DFT results

MgV2O10P2 (C2, no. 5) was studied in r2SCAN+U, where its μ0M equals 0.13 T.
Within r2SCAN meta-GGA, NiPt5 (C2/m) is found to have a μ0M of 0.36 T and a spin polarization P at the Fermi energy of -15 %.
Within r2SCAN+U+rVV10, dicesium chromium tetrachloride (I4/mmm, no. 139) is found to have a μ0M of 0.22 T and a spin polarization P at the Fermi energy of 100 %.
Within r2SCAN meta-GGA, Sn3CoCu2S8 (R-3m, no. 166) is found to have a μ0M of 0.043 T and a spin polarization P at the Fermi energy of 100 %.
Within r2SCAN meta-GGA, Ga3PtZr2 (Fmmm, no. 69) is found to have a μ0M of 0.021 T and a spin polarization P at the Fermi energy of 11 %.
Within r2SCAN+rVV10, NpHgTl2I6 (R3, no. 146) is found to have a μ0M of 0.075 T.
PaCr2Na2S6 (C2/m, no. 12) was studied in r2SCAN meta-GGA, where its μ0M equals 0.35 T and its spin polarization P at the Fermi energy equals 100 %.
Ba4AsSe3 (Pm-3m, no. 221) was studied in r2SCAN+rVV10, where its μ0M equals 0.040 T and its spin polarization P at the Fermi energy equals -97 %.
Fe2TaB2 (P2_1/m, no. 11) was studied in r2SCAN meta-GGA, where its μ0M equals 0.17 T and its spin polarization P at the Fermi energy equals -18 %.
Pt12Co6Fe (R-3, no. 148) was studied in r2SCAN meta-GGA, where its μ0M equals 0.87 T and its spin polarization P at the Fermi energy equals -35 %.
Within r2SCAN+rVV10, C12H8Br2N4Ni (Fdd2, no. 43) is found to have a μ0M of 0.071 T.
Within r2SCAN+U, Pu2Cl5 (C2/c, no. 15) is found to have a μ0M of 0.70 T.
BaRuAs2O8 (P-3, no. 147) was studied in r2SCAN meta-GGA, where its μ0M equals 0.14 T.
Within r2SCAN meta-GGA, NpPtCsO6 (Imma, no. 74) is found to have a μ0M of 0.004 T and a spin polarization P at the Fermi energy of -7 %.
Within r2SCAN meta-GGA, Ir3Co (R-3m, no. 166) is found to have a μ0M of 0.42 T and a spin polarization P at the Fermi energy of -21 %.
Within r2SCAN meta-GGA, Al4Ce (I4/mmm, no. 139) is found to have a μ0M of 0.12 T and a spin polarization P at the Fermi energy of 31 %.